Q: What does r2SCAN+rVV10 give for the reaction Si-C + H2 → Si-H + H-C of one molecule with one Si-C bond in a-SiC:H (42 at.% H, Si40C44H60) (at one 1.94 Å bond picked for a low transition state, with the attacked Si bonded to 3 C and 1 Si, and the leaving C to 1 H and 3 Si at angles of 105°, 111° and 112° to the bond, in the product) (remark: the glass is a bond-switching model)?
A: The attacked-Si Bader charge is 2.10 e, the AIM charge on the departing carbon atom is -1.41 e, the net Bader charge on the reacting molecule's attacking H is -0.66 e and the net atomic charge of the transferred H from Bader analysis is 0.05 e.

Q: What does r2SCAN+rVV10 give for the reaction Si-N + H2O → Si-OH + H-N of one molecule with one Si-N bond in amorphous hydrogenated silicon carbonitride (a-SiCN:H) containing 39 at.% hydrogen (Si36N22C28H54 model) (at one 1.75 Å bond picked for a low transition state, with the attacked Si bonded to 1 H and 3 N, and the leaving N to 3 Si at angles of 113° and 122° to the bond, with the molecule beside it, before it reacts) (remark: the glass is a bond-switching model)?
A: The attacked-Si Bader charge is 2.97 e, the AIM charge on the departing nitrogen atom is -2.31 e, the partial charge (Bader) on the molecule's O is -1.23 e and the net atomic charge of the transferred H from Bader analysis is 0.58 e.